We ran TASK on oxygen vacancy with incorporated nitrogen near the interface between amorphous HfO₂ and the amorphous InGa₃Zn₂O₈ beneath it (d_int = 2.0 Å (in a-HfO₂, from interface #1)) (remark: one site in one model; a metastable level in HSE06; includes a wider rearrangement of the stack; the same calculation in HSE06 missed its lab check) and found that its transition level above valence band of amorphous InGa3Zn2O8 (+4/+3) is 2.35 eV, its transition level above valence band of amorphous InGa3Zn2O8 (+3/+2) is 2.34 eV, its transition level above valence band of amorphous InGa3Zn2O8 (+2/+1) is 1.42 eV and its transition level above valence band of amorphous InGa3Zn2O8 (+1/0) is 1.94 eV.
When interstitial H near the a-Al₂O₃/a-InGa₃Zn₂O₈ interface (amorphous InGa₃Zn₂O₈ layer, 0.1 Å away from interface 2, bonded to 1 oxygen when the charge is +1, and to 1 gallium and 1 indium when it is -1) is calculated with HISS (remark: one site in one model; one charge is only metastable; the glass itself may hold the carrier; includes a wider rearrangement of the stack; the same calculation in HSE06 missed its lab check), the transition level above valence band of amorphous InGa3Zn2O8 (+1/-1) is 4.42 eV.